Calculated properties

r2SCAN predicts that α-uranium trioxide (10$\bar{1}$0) [P$\bar{3}$m1] (thickness t = 19.5 Å) has an electron affinity of 5.73 eV. rVV10 predicts that a freestanding sheet of Mo$_2$TaS$_3$Se$_3$ [Cm] (1L) (remark: doubtful) has a work function φ of 5.62 eV.